DFT results

Compound & Symmetry & Functional & Computed band gap [eV] \\
\hline
BeMg$_{24}$Ca$_{7}$O$_{32}$ & Cm, monoclinic & r2SCAN0 & 7.26 \\